Simulation summary

r²SCAN+rVV10 predicts that BaGe₂As₂ in P4₂mc has an energy separation ΔE to the next valence band of 0.74 eV.
r2SCAN gives AcB₂O₄Br in P1̄ an energy separation ΔE to the next valence band of 0.55 eV.